First-principles data

* Co9Cu (space group Amm2), (010) surface, 18.8 Å film: DFT (PBE) vacuum work function 4.46 eV
* ordered Sn₀.₅Ge₀.₅Se₂ (space group P2/m), 2D sheet, number of layers: 2: PBE+D3(BJ) (remark: doubtful) electronic density of states near the Fermi level (within about 0.2 eV) 0.105 states/eV per atom
* GeSi3C3Sn (space group P3m1), Pb substituting for Ge, 1 in 4: DFT-LDA electronic density of states near the Fermi level (within about 0.4 eV) 0.191 states/eV per atom
* Mg3ZnS3Se (space group Amm2): HSE06@PBE computed E_gap 3.37 eV
* Ti₂Sn₂S₇Te (space group Pm), neutral S vacancy (V_S) (site 7 of 7), 24 atoms/cell: PBE+D3(BJ) average outward displacement of the defect's nearest neighbors -0.039 Å, greatest distance moved by any host atom 0.776 Å
* InGa₃Se₃S (space group P3m1): PBE+D3(BJ) length of lattice vector a 3.787 Å, lattice parameter c 15.91 Å
* LaTh₃Zn₂(110) surface (space group Fmm2), slab thickness = 4.8 Å: r2SCAN meta-GGA surface energy 1.05 J/m²
* α-MgCl2 (space group R-3m), sheet, 3 layers: r2SCAN+D3(BJ) electron affinity (EA) 1.74 eV
* SnSi3O8 (space group C2): WC (remark: doubtful: it includes the strain energy of another functional's geometry) E_f -2.40 eV/atom
* NiZnInSb(112̄0) surface (space group P3m1), slab thickness = 4.2 Å: DFT-LDA electronic density of states near the Fermi level (within about 0.2 eV) 0.865 states/eV per atom
* zinc-blende AlAs (space group F-43m), (110) surface, 6.0 Å film: DFT (PBEsol) average nearest-neighbor distance 2.449 Å, slab thickness between the outermost nuclei 4.474 Å, minimum atomic pair distance r_min 2.434 Å
* Al₂Si₂O₇, slab cut parallel to the (001) plane, thickness ≈ 9 Å, indices referred to the ordered cell, Sc substituted for the outermost Al: DFT (PBEsol) average nearest-neighbor distance 1.659 Å, thickness t measured between outermost atomic centres 8.269 Å, distance from a substituted site to the nearest host atom in the film 1.846 Å